First-principles data

(0001)-oriented crystalline SiO2 (α-quartz) with 9.7 geminal surface hydroxyls per nm², surface O atom (bonded to Si, and to Al of the adsorbate; accepting an H bond from O; 0.2 Å below the adsorbate-free surface's top heavy atom) beside the adsorbed product of the step O-H* + AlMe3 → O-AlMe2* + CH4, θ = 0.70 nm⁻² / r²SCAN+rVV10 (remark: the product may have lower forms) / bond length O-Si 1.59 Å / bond length O-Al (to the adsorbate) 1.77 Å / hydrogen-bond length from H to its acceptor (accepted from O) 2.14 Å